Calculated properties

Formula, Symmetry, Case, Functional, Remark, Result
HfZrS2Se2, P2/m, "Bi substituting for Se (next to 3 Zr), 1 in 8", r2SCAN+rVV10, doubtful, cell spin magnetic moment 0.105 μ_B; largest local magnetic moment (spin contribution) 0.041 μ_B
VPt2Se4Te2, C2/m, "I substituting for Te, 1 in 6", rVV10, -, energy of substitution -0.21 eV
Na2ThP2, P-3m1, -, SevenNet-0 (machine-learned potential), -, V/N 24.5 Å^3/atom
2H-cuprous aluminate, -, "Al-site Sc (ScAl), 1/8 substitution", r2SCAN+SOC, -, computed max. energy gap near E_F 2.258 eV; computed electronic gap between occupied and empty levels 2.258 eV
L11 PtCu, R-3m, "Au substituting for Pt, 1 in 16", MACE-MPA-0 (machine-learned potential), -, energy of substitution 0.52 eV
Ti7Cr6, #166, -, PET-OMat-S (machine-learned potential), -, second-order elastic constant C44 26.58 GPa; Poisson's ratio from the Hill-averaged bulk and shear moduli 0.396; v_L (polycrystal) 5.793 km s⁻¹; polycrystalline transverse sound velocity 2.409 km s⁻¹; Debye temperature Θ_D from the average sound velocity 332.7 K
Li4TeSeO8, #17, -, PBEsol, -, average distance d_avg from Se to the 6 nearest atoms 1.846 Å
V8Cr(101), #139, 5.6 Å thick, r²SCAN, -, surface energy σ 2.94 J/m2
Ti4Ag3(110), #139, 8.1 Å thick, r2SCAN+rVV10, -, computed VBM–CBM gap 0.00 eV
Rb4GaI5, I4, "(100) surface, 5.6 Å film", WC, doubtful: it includes the strain energy of another functional's geometry, surface energy σ 0.15 J/m2
KRhTe2, #160, "Rh-site Mn (MnRh), 1/7 substitution", HSE06, -, computed max. energy gap near E_F 0.777 eV; computed electronic gap between occupied and empty levels 0.131 eV; cell spin magnetic moment 4 μ_B; largest local magnetic moment (spin contribution) 4.272 μ_B
RhSn2(110), #225, 11.2 Å thick, r²SCAN, -, mean nearest-neighbor separation 2.701 Å; separation of the film's two opposite outermost atomic planes 9.029 Å; shortest interatomic distance 2.645 Å
Be12Au, #139, "Au-site Li (LiAu), 1/4 substitution", N12, -, DOS near E_F (about ±0.4 eV) 0.241 states/eV per atom
Co3Ni, #187, -, EAM (force field), -, V/N 11.1 Å^3/atom
Ba2SnBi2(010), #71, 11.1 Å thick, HSE06, doubtful: it includes the strain energy of another functional's geometry, surface energy σ 0.38 J/m2
Rb2ZnGe(010), #63, 15.7 Å thick, r²SCAN, -, mean nearest-neighbor separation 2.941 Å; separation of the film's two opposite outermost atomic planes 15.23 Å; shortest interatomic distance 2.365 Å